Calculated properties

HfReS2Se2 [P3m1] by r²SCAN+rVV10 → N(EF) 0.556 states/eV per atom
CuLuNBr [P3m1] by DFT (PBEsol) → D_calc 7.795 g/cm3, mean nearest-neighbour (NN) spacing 2.120 Å, lattice parameter a 3.615 Å, cell length c 6.257 Å, average Br-site bond length (3 nearest neighbors) 2.631 Å